Simulation summary

hybrid DFT (HSE06) run on O vacancy near the interface of SiO2 on the polar faces of 4H-SiC (model 3), 1.7 Å into the amorphous SiO2 from interface 2, the C face, (000-1), of 4H-SiC against SiO2, at a site bonded to 2 Si (remark: one site in one model; shallow levels aren't counted) finished: thermodynamically stable charge state over the entire 4H-SiC band gap = 0.00 e